Calculated properties

crystal, functional, remark, result
F-43m GaSb(110) on P6222 CrSi2(10-10), r2SCAN+rVV10, -, minimum atom–atom distance between film and substrate 2.60 angstrom
"Fm-3m Al(111) on F-43m AlSb(111)B, fit 3", r2SCAN+rVV10 with HSE06 band edges, this method failed a lab check: a barrier's change between two metals on one substrate, barrier height ΦBn 1.32 eV; barrier height ΦBp 0.232 eV
hexagonal Cd (0001) covered by cubic HfC (100), r2SCAN+rVV10, -, W_sep 1.52 J m⁻²; minimum atom–atom distance between film and substrate 2.23 angstrom; ΔΦ (film relative to the substrate) 0.501 eV
film of anti-ThCr2Si2-type Gd2BiO2 (101) on orthorhombic BiVO4 (010), r2SCAN+rVV10 with HSE06 band edges, this method failed a lab check: a barrier's change between two metals on one substrate; 4f levels left out, barrier height ΦBn 0.243 eV; barrier height ΦBp 3.31 eV